DFT results

* SnAg2SbBi2 (Cm, monoclinic): r2SCAN bulk elastic modulus 62 GPa
* Li2AgAsI6 (R-3, rhombohedral): MACE-MPA-0 (machine-learned potential) bulk elastic modulus 16 GPa
* Sr4CaZn (P4/mmm, tetragonal): PET-OMAD-S (machine-learned potential) bulk elastic modulus 16 GPa
* Fe2Co3Pt2Ni (Amm2, orthorhombic): EAM (force field) (remark: doubtful: it relaxed to a cell whose proportions differ from the given one's by over 8%) bulk elastic modulus 225 GPa